Formula	Symmetry	Case	Method	Surface formation energy [J m⁻²]	experiment
hexagonal MgTiB₄ (11-20)	P6/mmm	9.0 Å film	DFT (LDA)	3.7	-
monoclinic CoPdSi₂ (001)	P2₁	4.6 Å film	PET-MAD-S 1.6 (machine-learned potential)	1.1	-
rock salt ZnO (110)	Fm-3m	6.0 Å film	DFT-PBEsol	1.5	-
WC-type VC (11-20)	-	8.4 Å film	DFT-PBEsol	2.8	VC (Fm-3m): mean surface energy = 1.35 J/m²